With r2SCAN+rVV10, we obtain for monoclinic Ba2CuP2 (C2/m) an imaginary part of the interband dielectric function at 0.5 eV of 0.26, an imaginary part of the interband dielectric function at 0.75 eV of 0.56, an imaginary part of the interband dielectric function at 1 eV of 1.6, an imaginary part of the interband dielectric function at 1.25 eV of 4.7, an imaginary part of the interband dielectric function at 1.5 eV of 7.3 and an imaginary part of the interband dielectric function at 2 eV of 9.4. With r2SCAN+rVV10, we obtain for monoclinic TlPdSe (C2/m) an imaginary part of the interband dielectric function at 0.5 eV of 0.25, an imaginary part of the interband dielectric function at 0.75 eV of 8.0, an imaginary part of the interband dielectric function at 1 eV of 20, an imaginary part of the interband dielectric function at 1.25 eV of 23, an imaginary part of the interband dielectric function at 1.5 eV of 19 and an imaginary part of the interband dielectric function at 2 eV of 20.